First-principles data

Within r2SCAN meta-GGA, Ir₂Zn₃Al₈ (Cmmm) is found to have a lightness (L*) of 76, an a* value of 1, a b* coordinate in CIELAB colour space of -5 and a chroma in the CIE L*a*b* colour space of 5.
Within r2SCAN meta-GGA, LiHf2Al9 (P4/mmm) is found to have a lightness (L*) of 83, an a* value of -1, a b* coordinate in CIELAB colour space of 0.00 and a chroma in the CIE L*a*b* colour space of 1.
Within r2SCAN meta-GGA, BaPd₅Bi₂ (Immm) is found to have a lightness (L*) of 77, an a* value of 0.00, a b* coordinate in CIELAB colour space of 6 and a chroma in the CIE L*a*b* colour space of 6.
Mg₂Pd₂In (R3̄m) was studied in r2SCAN meta-GGA, where its lightness (L*) equals 77, its a* value equals 13, its b* coordinate in CIELAB colour space equals 16 and its chroma in the CIE L*a*b* colour space equals 20.
Within r2SCAN meta-GGA, Sc2Cu5Al5 (Pmmm) is found to have a lightness (L*) of 77, an a* value of 1, a b* coordinate in CIELAB colour space of 0.00 and a chroma in the CIE L*a*b* colour space of 1.
Ta₁₂Sn₃Bi (Pmmm) was studied in r2SCAN meta-GGA, where its lightness (L*) equals 79, its a* value equals -1, its b* coordinate in CIELAB colour space equals 3 and its chroma in the CIE L*a*b* colour space equals 3.
Ta₄NiRh (I422) was studied in r2SCAN meta-GGA, where its lightness (L*) equals 81, its a* value equals 1, its b* coordinate in CIELAB colour space equals 3 and its chroma in the CIE L*a*b* colour space equals 3.
UPuFeIr (F4̄3m) was studied in r2SCAN meta-GGA, where its lightness (L*) equals 86, its a* value equals -1, its b* coordinate in CIELAB colour space equals 7 and its chroma in the CIE L*a*b* colour space equals 7.
Hf₃Co₂In₃ (P6̄2m) was studied in r2SCAN meta-GGA, where its lightness (L*) equals 80, its a* value equals -1, its b* coordinate in CIELAB colour space equals 3 and its chroma in the CIE L*a*b* colour space equals 4.
MgRhCu2 (F-43m) was studied in r2SCAN meta-GGA, where its lightness (L*) equals 80, its a* value equals 2, its b* coordinate in CIELAB colour space equals 3 and its chroma in the CIE L*a*b* colour space equals 4.
Y₂CuAu₃ (P4mm) was studied in r2SCAN meta-GGA, where its lightness (L*) equals 77, its a* value equals 3, its b* coordinate in CIELAB colour space equals 6 and its chroma in the CIE L*a*b* colour space equals 7.
PtAlO2 (P63/mmc) was studied in r2SCAN meta-GGA, where its lightness (L*) equals 62, its a* value equals 8, its b* coordinate in CIELAB colour space equals -1 and its chroma in the CIE L*a*b* colour space equals 8.